Relaxed structures from a DFT study of a free-standing (110) film of 6 cation layers cut from non-polar orthorhombic (Pbcn) ZrO2; indexed on a 5.0 × 5.6 × 5.2 Å cell, bare

They can include metastable forms, forms that only their symmetry keeps from distorting, and reference structures, such as a clean host or a free molecule. Many lattices were held, and may come from another functional. Learned potentials proposed many of the starting structures, and made any amorphous part.

A film (48 O and 24 Zr atoms), relaxed in r2SCAN+rVV10:
72
Lattice="5.183 0 0 0 7.5377 0 0 0 34.1" pbc="T T F"
O 0.319 0.886 6.985
O 2.637 3.911 7.011
O 5.092 3.744 7.302
Zr 3.971 2.029 7.479
Zr 3.808 5.498 7.471
O 2.977 7.447 7.519
O 0.443 5.939 8.347
Zr 1.254 0.249 8.691
Zr 1.288 3.853 8.779
O 2.532 2.128 9.004
O 5.121 1.956 9.231
O 2.981 5.16 9.217
O 2.476 0.004 10.518
O 0.417 4.385 10.58
O 5.045 7.303 10.831
Zr 3.75 1.67 10.868
Zr 3.876 5.579 11.027
O 2.979 3.527 11.359
O 0.3 1.998 12.097
Zr 1.246 7.471 12.38
Zr 1.219 3.784 12.532
O 2.516 5.791 12.565
O 2.895 1.214 12.751
O 5.115 5.467 12.833
O 0.37 0.275 14.187
O 2.511 3.699 14.175
Zr 3.955 1.612 14.465
O 5.131 3.363 14.488
Zr 3.762 5.338 14.467
O 2.947 7.164 14.862
O 0.053 5.63 15.915
O 2.645 1.89 15.996
Zr 1.315 3.483 16.121
Zr 1.284 7.292 16.115
O 2.609 5.106 16.339
O 0.042 1.432 16.404
O 5.121 3.67 17.699
O 2.552 7.535 17.763
Zr 3.848 1.619 17.982
Zr 3.88 5.348 17.987
O 2.519 3.213 18.107
O 5.107 7.012 18.19
O 2.214 5.476 19.238
O 0.033 1.74 19.616
Zr 1.21 3.492 19.638
Zr 1.401 7.303 19.636
O 2.654 1.403 19.928
O 4.793 4.827 19.916
O 0.05 7.172 21.272
O 2.271 3.89 21.352
O 2.65 6.85 21.538
Zr 3.949 1.319 21.57
Zr 3.92 5.171 21.725
O 4.866 3.106 22.007
O 2.186 1.576 22.741
Zr 1.292 7.063 23.077
Zr 1.418 3.433 23.234
O 0.121 5.338 23.276
O 4.751 0.719 23.523
O 2.69 5.1 23.585
O 0.05 3.145 24.872
O 2.191 7.483 24.886
O 2.64 2.976 25.098
Zr 3.886 1.251 25.326
Zr 3.919 4.856 25.409
O 4.729 6.704 25.756
Zr 1.203 3.075 26.624
O 2.196 5.195 26.582
Zr 1.366 7.143 26.632
O 0.082 1.36 26.802
O 2.537 1.193 27.092
O 4.854 4.219 27.115

A film (48 O and 24 Zr atoms), relaxed in r2SCAN+rVV10:
72
Lattice="5.183 0 0 0 7.5377 0 0 0 34.3" pbc="T T F"
O 5.128 0.151 6.996
O 2.25 4.669 6.988
O 2.673 7.529 7.245
Zr 3.944 1.748 7.448
O 4.775 3.697 7.517
Zr 3.793 5.812 7.462
O 2.107 2.181 8.287
Zr 1.289 0.103 8.721
Zr 1.324 4.039 8.697
O 0.034 5.912 9.01
O 4.744 1.387 9.197
O 2.628 5.787 9.195
O 2.098 0.69 10.545
O 0.032 3.76 10.511
O 2.645 3.575 10.727
Zr 3.956 5.474 10.849
Zr 3.865 1.873 11.002
O 4.683 7.337 11.373
O 2.105 5.801 11.928
Zr 1.305 3.754 12.336
Zr 1.321 0.08 12.459
O 0.015 2.048 12.598
O 4.719 4.926 12.74
O 2.597 1.818 12.768
O 2.106 4.264 14.148
O 0.011 7.389 14.126
O 2.611 7.169 14.336
Zr 3.921 1.575 14.43
Zr 3.871 5.451 14.523
O 4.671 3.403 14.98
O 2.095 1.868 15.534
Zr 1.288 7.35 15.971
Zr 1.315 3.687 16.067
O 0.008 5.648 16.15
O 4.709 1.005 16.335
O 2.592 5.407 16.357
O 0 3.479 17.72
O 2.114 0.316 17.758
O 2.597 3.221 17.951
Zr 3.915 5.194 18.006
Zr 3.862 1.494 18.118
O 4.706 7.004 18.545
O 2.146 5.492 19.139
Zr 1.252 3.413 19.544
O 0.023 1.699 19.702
Zr 1.311 7.263 19.698
O 4.795 4.699 19.92
O 2.607 1.391 19.995
O 2.276 3.871 21.249
O 5.177 7.139 21.367
Zr 3.925 1.251 21.641
Zr 3.924 5.154 21.717
O 2.586 6.774 21.682
O 4.837 3.063 21.984
O 2.217 1.525 22.848
Zr 1.389 3.348 23.051
O 0.246 5.275 23.17
Zr 1.198 7.144 23.31
O 4.837 0.897 23.592
O 2.936 4.653 23.623
O 2.546 7.173 24.908
O 0.55 3.316 24.958
Zr 4.24 4.773 25.242
O 0.062 6.615 25.351
Zr 4.131 0.926 25.661
O 3.242 2.754 25.656
O 2.799 5.016 26.645
Zr 1.521 3.189 26.683
Zr 1.649 6.699 26.706
O 0.652 1.289 26.817
O 0.361 4.732 27.135
O 3.154 0.298 27.312

A film (48 O and 24 Zr atoms), relaxed in r2SCAN+rVV10:
72
Lattice="5.183 0 0 0 7.5377 0 0 0 34.3" pbc="T T F"
O 1.967 4.776 6.985
O 4.764 0.342 7.162
O 4.469 3.787 7.478
Zr 3.603 1.885 7.612
Zr 3.472 5.913 7.591
O 2.324 0.06 7.65
O 1.882 2.321 8.638
Zr 0.989 4.148 8.636
O 5.059 5.996 8.948
Zr 0.883 0.302 9.053
O 4.574 1.761 9.337
O 2.575 5.441 9.388
O 2.185 0.428 10.673
O 0.287 4.176 10.705
Zr 3.927 5.468 10.985
O 4.877 7.341 11.125
Zr 3.734 1.731 11.244
O 2.906 3.554 11.446
O 0.282 2.017 12.317
O 2.54 5.845 12.613
Zr 1.2 7.463 12.578
Zr 1.201 3.829 12.656
O 5.132 5.478 12.927
O 2.845 1.213 13.048
O 2.523 3.694 14.3
O 0.328 0.378 14.375
O 5.108 3.385 14.595
Zr 3.817 5.361 14.598
Zr 3.877 1.673 14.748
O 2.98 7.129 15.155
O 0.422 5.617 15.752
Zr 1.27 3.592 16.178
O 2.53 1.863 16.341
Zr 1.214 7.428 16.289
O 3.016 4.769 16.538
O 5.127 1.603 16.575
O 2.54 7.214 17.937
O 0.421 4.075 17.962
O 5.124 6.97 18.148
Zr 3.816 1.395 18.229
Zr 3.845 5.27 18.325
O 3.036 3.212 18.761
O 0.463 1.676 19.317
Zr 1.265 7.167 19.773
Zr 1.213 3.506 19.866
O 2.52 5.447 19.959
O 3.031 0.812 20.15
O 5.12 5.225 20.171
O 2.539 3.257 21.527
O 0.421 0.145 21.559
O 5.121 3.023 21.701
Zr 3.817 4.99 21.839
Zr 3.836 1.318 21.961
O 3.036 6.805 22.37
O 0.458 5.268 22.925
Zr 1.279 3.19 23.294
Zr 1.189 7.127 23.45
O 2.497 1.492 23.566
O 5.11 1.303 23.788
O 3.047 4.374 23.755
O 0.41 3.674 25.103
O 2.52 6.815 25.103
O 5.115 6.685 25.291
Zr 3.827 1.016 25.606
Zr 3.865 4.952 25.575
O 3.047 2.875 26.012
O 0.38 1.361 26.782
Zr 1.36 6.782 26.838
Zr 1.211 3.31 26.851
O 2.482 5.066 27.051
O 2.904 0.386 27.315
O 0.027 4.907 27.305

A film (48 O and 24 Zr atoms), relaxed in r2SCAN+rVV10:
72
Lattice="5.183 0 0 0 7.5377 0 0 0 34.2" pbc="T T F"
O 0.42 0.942 6.997
O 2.736 3.958 7.025
O 0.008 3.797 7.311
Zr 4.067 2.083 7.491
Zr 3.908 5.546 7.485
O 3.08 7.498 7.534
O 0.55 5.991 8.349
Zr 1.355 0.303 8.699
Zr 1.385 3.905 8.79
O 2.632 2.179 9.022
O 0.036 2.012 9.239
O 3.089 5.202 9.232
O 2.577 0.045 10.532
O 0.529 4.453 10.591
O 5.141 7.351 10.841
Zr 3.858 1.715 10.88
Zr 3.969 5.628 11.049
O 3.096 3.577 11.383
O 0.445 2.056 12.051
Zr 1.34 7.531 12.387
Zr 1.324 3.834 12.536
O 2.61 5.834 12.596
O 3.016 1.241 12.767
O 0.027 5.51 12.852
O 0.447 0.383 14.175
O 2.617 3.706 14.189
Zr 3.975 1.674 14.526
O 0.031 3.382 14.514
Zr 3.863 5.357 14.484
O 3.037 7.189 14.904
O 0.241 5.648 15.851
O 2.594 1.888 16.026
Zr 1.335 7.369 16.073
Zr 1.36 3.57 16.158
O 5.163 1.41 16.448
O 2.768 5.075 16.366
O 0.017 3.713 17.746
O 2.424 0.015 17.828
Zr 3.811 1.538 18.03
Zr 3.832 5.279 18.125
O 2.584 3.219 18.175
O 4.956 6.992 18.315
O 2.14 5.454 19.302
O 5.14 1.725 19.67
Zr 1.195 3.433 19.667
Zr 1.307 7.286 19.707
O 2.552 1.396 20.002
O 4.73 4.733 20.021
O 5.141 7.143 21.337
O 2.159 3.855 21.429
O 2.557 6.808 21.601
Zr 3.84 1.275 21.657
Zr 3.825 5.111 21.805
O 4.729 3.047 22.136
O 2.072 1.527 22.815
Zr 1.196 7.017 23.142
Zr 1.308 3.39 23.314
O 0.032 5.291 23.341
O 4.636 0.651 23.603
O 2.595 5.054 23.663
O 5.125 3.094 24.954
O 2.071 7.433 24.963
O 2.527 2.921 25.175
Zr 3.773 1.193 25.4
Zr 3.803 4.796 25.502
O 4.609 6.645 25.842
Zr 1.09 3.015 26.704
O 2.078 5.139 26.663
Zr 1.249 7.091 26.709
O 5.148 1.302 26.88
O 2.42 1.141 27.171
O 4.739 4.156 27.203

A film (48 O and 24 Zr atoms), relaxed in r2SCAN+rVV10 with its symmetry held:
72
Lattice="5.183 0 0 0 7.5377 0 0 0 35.1" pbc="T T F"
O 0.226 1.41 7.021
O 2.365 5.179 7.021
O 2.903 0.647 7.553
Zr 3.974 2.574 7.609
O 4.872 4.416 7.553
Zr 3.8 6.343 7.609
O 2.227 2.923 8.704
O 0.364 6.692 8.704
Zr 1.272 0.98 8.773
Zr 1.32 4.749 8.773
O 4.807 2.201 9.407
O 2.967 5.969 9.407
O 2.176 0.987 10.692
O 0.415 4.756 10.692
Zr 3.828 2.098 11.237
Zr 3.947 5.867 11.237
O 4.795 0.164 11.439
O 2.979 3.932 11.439
O 0.312 2.481 12.443
O 2.279 6.25 12.443
Zr 1.281 0.477 12.635
Zr 1.31 4.246 12.635
O 2.899 1.685 13.143
O 4.875 5.454 13.143
O 0.341 0.515 14.458
O 2.251 4.283 14.458
Zr 3.892 1.704 14.943
Zr 3.883 5.473 14.943
O 4.835 3.493 15.182
O 2.939 7.261 15.182
O 2.251 2.041 16.178
O 0.34 5.81 16.178
Zr 1.295 0.06 16.407
Zr 1.296 3.828 16.407
O 4.84 1.248 16.884
O 2.935 5.017 16.884
O 2.248 0.081 18.216
O 0.343 3.849 18.216
Zr 3.887 1.269 18.693
Zr 3.888 5.037 18.693
O 2.932 3.056 18.922
O 4.843 6.825 18.922
O 0.348 1.605 19.918
O 2.244 5.373 19.918
Zr 1.291 3.393 20.157
Zr 1.3 7.162 20.157
O 2.932 0.814 20.642
O 4.842 4.583 20.642
O 2.284 3.412 21.957
O 0.308 7.181 21.957
Zr 3.873 0.851 22.465
Zr 3.902 4.62 22.465
O 4.871 2.616 22.657
O 2.904 6.385 22.657
O 2.204 1.165 23.661
O 0.388 4.934 23.661
Zr 1.355 2.999 23.863
Zr 1.236 6.768 23.863
O 4.768 0.341 24.408
O 3.007 4.11 24.408
O 0.376 2.897 25.693
O 2.216 6.665 25.693
Zr 3.863 0.348 26.327
Zr 3.911 4.117 26.327
O 2.956 2.174 26.396
O 4.819 5.943 26.396
O 0.311 0.681 27.547
Zr 1.209 2.523 27.491
O 2.28 4.45 27.547
Zr 1.383 6.292 27.491
O 4.957 3.687 28.079
O 2.818 7.456 28.079

A film (48 O and 24 Zr atoms), relaxed in r2SCAN+rVV10:
72
Lattice="5.183 0 0 0 7.5377 0 0 0 34.3" pbc="T T F"
O 2.122 4.724 7.022
O 4.985 0.197 7.059
O 2.53 0.038 7.352
Zr 3.815 1.787 7.519
Zr 3.656 5.862 7.525
O 4.645 3.74 7.564
O 1.991 2.235 8.382
Zr 1.187 4.084 8.724
Zr 1.156 0.148 8.831
O 5.096 5.956 9.055
O 4.637 1.445 9.265
O 2.512 5.78 9.274
O 2.024 0.693 10.625
O 5.169 3.82 10.568
O 2.608 3.587 10.89
Zr 3.881 5.486 10.915
Zr 3.769 1.862 11.089
O 4.646 7.351 11.412
O 2.11 5.833 12.08
Zr 1.218 3.767 12.424
Zr 1.229 0.065 12.572
O 5.129 2.07 12.635
O 4.727 5.018 12.803
O 2.53 1.736 12.892
O 2.119 4.165 14.206
O 5.125 7.473 14.227
Zr 3.879 1.587 14.523
Zr 3.782 5.45 14.571
O 2.533 7.148 14.56
O 4.709 3.421 14.942
O 2.304 1.883 15.873
Zr 1.233 3.613 16.098
O 5.175 5.657 16.067
Zr 1.213 7.352 16.205
O 4.965 1.298 16.407
O 2.61 5.169 16.494
O 2.552 7.495 17.79
O 0.185 3.784 17.875
Zr 3.964 5.289 18.072
Zr 3.944 1.497 18.19
O 5.176 6.984 18.226
O 2.841 3.218 18.379
O 0.455 1.68 19.358
O 2.643 5.496 19.709
Zr 1.394 7.191 19.713
Zr 1.296 3.512 19.758
O 3.043 0.953 20.08
O 0.052 5.16 20.054
O 2.645 3.386 21.385
O 0.437 0.069 21.482
O 0.047 3.032 21.655
Zr 3.952 5.044 21.71
Zr 3.961 1.334 21.856
O 3.054 6.804 22.194
O 0.524 5.29 22.884
Zr 1.413 3.248 23.191
O 2.552 1.517 23.367
Zr 1.297 7.157 23.372
O 5.176 1.268 23.721
O 3.154 4.413 23.662
O 0.549 3.644 25.022
O 2.675 6.871 25.012
O 0.095 6.679 25.24
Zr 4.04 4.948 25.447
Zr 4.011 1.011 25.579
O 3.2 2.858 25.899
O 0.552 1.355 26.732
Zr 1.38 3.309 26.766
Zr 1.54 6.771 26.765
O 2.667 5.057 26.925
O 0.213 4.898 27.228
O 3.074 0.367 27.278

A film (48 O and 24 Zr atoms), relaxed in r2SCAN+rVV10:
72
Lattice="5.183 0 0 0 7.5377 0 0 0 34.1" pbc="T T F"
O 0.053 0.154 7.009
O 2.358 4.675 7.002
O 2.781 7.533 7.257
Zr 4.051 1.753 7.462
O 4.882 3.701 7.533
Zr 3.902 5.817 7.475
O 2.213 2.185 8.297
Zr 1.396 0.108 8.733
Zr 1.436 4.045 8.711
O 0.144 5.915 9.024
O 4.85 1.388 9.209
O 2.739 5.794 9.207
O 0.14 3.761 10.525
O 2.207 0.697 10.556
O 2.753 3.579 10.733
Zr 4.065 5.48 10.861
Zr 3.977 1.882 11.015
O 4.791 7.341 11.389
O 2.209 5.803 11.932
Zr 1.418 3.758 12.348
Zr 1.438 0.085 12.466
O 0.132 2.048 12.612
O 2.714 1.828 12.777
O 4.825 4.923 12.751
O 0.132 7.382 14.139
O 2.218 4.275 14.16
O 2.733 7.173 14.334
Zr 4.038 1.576 14.442
Zr 3.994 5.453 14.541
O 4.781 3.406 14.999
O 2.199 1.869 15.525
Zr 1.409 7.354 15.966
Zr 1.441 3.694 16.078
O 0.136 5.642 16.174
O 4.816 0.995 16.343
O 2.719 5.426 16.363
O 0.128 3.451 17.738
O 2.226 0.345 17.757
O 2.727 3.235 17.925
Zr 4.034 5.184 18.022
Zr 4.002 1.524 18.134
O 4.793 7.008 18.574
O 2.19 5.471 19.099
Zr 1.404 3.425 19.56
Zr 1.448 7.302 19.659
O 0.144 1.704 19.766
O 4.811 4.602 19.941
O 2.726 1.495 19.962
O 2.237 3.954 21.349
O 0.125 7.049 21.324
O 2.726 6.828 21.487
Zr 4.032 1.255 21.635
Zr 4.012 5.119 21.753
O 4.805 3.074 22.166
O 2.202 1.536 22.71
Zr 1.389 6.994 23.085
Zr 1.477 3.398 23.24
O 0.165 5.297 23.367
O 4.8 0.642 23.545
O 2.735 5.116 23.576
O 0.15 3.08 24.892
O 2.26 7.49 24.891
O 2.738 2.961 25.077
Zr 3.99 1.23 25.366
Zr 4.03 4.831 25.391
O 4.807 6.69 25.803
Zr 1.313 3.057 26.625
O 2.29 5.175 26.564
Zr 1.461 7.124 26.639
O 0.191 1.342 26.844
O 2.646 1.185 27.093
O 4.95 4.199 27.098

A film (48 O and 24 Zr atoms), relaxed in r2SCAN+rVV10:
72
Lattice="5.183 0 0 0 7.5377 0 0 0 34.1" pbc="T T F"
O 0.075 0.148 7.002
O 2.377 4.668 6.993
O 2.803 7.526 7.256
Zr 4.073 1.745 7.457
O 4.903 3.694 7.524
Zr 3.922 5.807 7.469
O 2.235 2.179 8.293
Zr 1.417 0.098 8.729
Zr 1.454 4.036 8.704
O 0.162 5.908 9.018
O 4.872 1.383 9.205
O 2.757 5.782 9.202
O 0.164 3.755 10.52
O 2.228 0.687 10.552
O 2.777 3.571 10.733
Zr 4.086 5.469 10.857
Zr 3.997 1.87 11.012
O 4.812 7.333 11.384
O 2.232 5.797 11.931
Zr 1.439 3.752 12.345
Zr 1.456 0.078 12.463
O 0.149 2.043 12.609
O 4.847 4.918 12.749
O 2.731 1.821 12.774
O 0.148 7.378 14.136
O 2.237 4.27 14.158
O 2.749 7.169 14.332
Zr 4.054 1.574 14.439
Zr 4.012 5.45 14.537
O 4.798 3.403 14.996
O 2.215 1.866 15.524
Zr 1.426 7.352 15.963
Zr 1.456 3.693 16.076
O 0.151 5.64 16.172
O 4.832 0.992 16.341
O 2.735 5.422 16.361
O 0.142 3.449 17.736
O 2.241 0.34 17.756
O 2.741 3.231 17.924
Zr 4.047 5.18 18.021
Zr 4.016 1.52 18.133
O 4.806 7.003 18.572
O 2.202 5.466 19.099
Zr 1.417 3.421 19.558
Zr 1.461 7.298 19.658
O 0.158 1.699 19.764
O 4.823 4.596 19.941
O 2.74 1.488 19.962
O 0.138 7.042 21.323
O 2.247 3.944 21.351
O 2.738 6.817 21.488
Zr 4.043 1.244 21.635
Zr 4.023 5.108 21.753
O 4.815 3.062 22.167
O 2.213 1.524 22.712
Zr 1.4 6.978 23.084
Zr 1.486 3.384 23.242
O 0.177 5.284 23.363
O 4.81 0.628 23.546
O 2.746 5.101 23.58
O 0.157 3.068 24.895
O 2.264 7.474 24.894
O 2.745 2.944 25.082
Zr 3.994 1.211 25.365
Zr 4.035 4.811 25.399
O 4.811 6.671 25.804
Zr 1.318 3.037 26.63
O 2.294 5.157 26.57
Zr 1.465 7.107 26.641
O 0.193 1.323 26.841
O 2.648 1.167 27.098
O 4.955 4.178 27.107
